First-principles data

1. UN [Fm-3m, cubic]: PBE0 net moment 0.10 μB/atom